DFT results

Compound, Space group, Method, Maximum dynamically screened moment of a d shell in the paramagnetic state [μB], Largest equal-time local magnetic moment of any d shell [μB], Quasiparticle mass enhancement 1/Z
Mn2CoFe3, #123, PBEsol+DMFT, 0.824, 2.170, 1.961